Computed values

With DFT-r2SCAN, we obtain for Si0.74Na0.19Zr0.07O1.71 glass (remark: a learned potential made the glass) a dielectric constant κ (static) of 5.24.
Calculations on Al0.53Ta0.36La0.11O1.86 glass with DFT-r2SCAN (remark: a learned potential made the glass) yield a dielectric constant κ (static) of 13.1.
Calculations on amorphous As35Sb31Se21Te13 with DFT-r2SCAN (remark: a learned potential made the glass) yield a dielectric constant κ (static) of 29.1.
Calculations on Hf0.7Al0.24Ti0.06O1.88 glass with DFT-r2SCAN (remark: a learned potential made the glass) yield a dielectric constant κ (static) of 17.1.
Calculations on La0.65Zr0.27Hf0.08O1.68 glass with DFT-r2SCAN (remark: a learned potential made the glass) yield a dielectric constant κ (static) of 27.2.
Calculations on Zr0.7La0.3O1.85 glass with DFT-r2SCAN (remark: a learned potential made the glass) yield a dielectric constant κ (static) of 25.4.
Calculations on Sn0.68Zn0.32Ox glass with DFT-r2SCAN (remark: a learned potential made the glass) yield a dielectric constant κ (static) of 13.6.
With DFT-r2SCAN, we obtain for SiCaYOx glass (Si:Ca:Y = 72:17:11) (remark: a learned potential made the glass) a dielectric constant κ (static) of 6.33.
With DFT-r2SCAN, we obtain for Ge0.37As0.22Se0.16S0.25 glass (remark: a learned potential made the glass) a dielectric constant κ (static) of 13.1.
Calculations on amorphous Hf48Y20Al17La15 oxynitride with 50% N with DFT-r2SCAN (remark: a learned potential made the glass) yield a dielectric constant κ (static) of 20.7.
Calculations on amorphous Si27Se73 with DFT-r2SCAN (remark: a learned potential made the glass) yield a dielectric constant κ (static) of 6.04.
With DFT-r2SCAN, we obtain for Ga0.89Sn0.11O1.55 glass (remark: a learned potential made the glass) a dielectric constant κ (static) of 11.7.
With DFT-r2SCAN, we obtain for Si-C glass (42 at.% C, balance Si, 2.658 g/cc) (remark: a learned potential made the glass) a dielectric constant κ (static) of 13.4.
With DFT-r2SCAN, we obtain for Ge0.36As0.15Se0.44S0.05 glass (remark: a learned potential made the glass) a dielectric constant κ (static) of 14.0.
Calculations on silicon magnesium boron oxynitride glass (Mg/(Si+Mg+B) = 0.22, B/(Si+Mg+B) = 0.1, N/(N+O) = 0.25) with DFT-r2SCAN (remark: a learned potential made the glass) yield a dielectric constant κ (static) of 5.90.
Calculations on Ge0.34Te0.45Se0.21 glass with DFT-r2SCAN (remark: a learned potential made the glass) yield a dielectric constant κ (static) of 19.0.